Calculated properties

* one adsorbed O atom on an Rh(110) substrate: PBEsol nearest-neighbour distance to Rh at the saddle point for the most facile hop 1.99 Å, Δz from the clean surface's topmost atom, at the saddle point of the hop with the lowest activation energy 0.71 Å, Bader charge at the transition state for the most favourable hop -0.79 e, absolute Hirshfeld spin moment of the adatom at the saddle point of the easiest hop 0.00 μB